CoPtAl2 [P4/mmm], Co-site Fe (Fe_Co), 1 out of 8 by GGA-PBEsol => average DOS within approximately ±0.4 eV of the Fermi level 0.424 states/eV per atom, spin polarisation near the Fermi level 9.89 %, net spin magnetization integrated over the cell 5.38 μ_B, maximum site-projected spin moment 0.800 μ_B
WSSe [R3m], two-dimensional crystal, 2 layers thick by PBE+D3(BJ) => directional harmonic mean hole mass ⟨1/m_h*⟩⁻¹ 0.996 m_0